Calculated properties

| Compound | Space group | Functional | Result |
|---|---|---|---|
| In3GaSe3S | R3m, No. 160 | PET-OMat-S+D3(BJ) (machine-learned potential) | lowest optical phonon at the zone centre (negative if imaginary) 18.30 cm⁻¹ |
| TaCo2Ni | P4/mmm, No. 123 | r2SCAN-L | density of states within about 0.2 eV of the Fermi level 0.388 states/eV per atom; mean Fermi velocity 2.867 10⁵ m/s; spin polarisation near the Fermi level -82.13 %; largest spin moment on one atom 0.517 μB |